Computed values

DFT (r2SCAN) gives Mg3(BO3)2 (R-3c, no. 167) a heat of formation of -2.71 eV/atom.
r2SCAN+U predicts that MoP2O7 (C2/c, no. 15) has a calculated min. direct gap of 1.45 eV.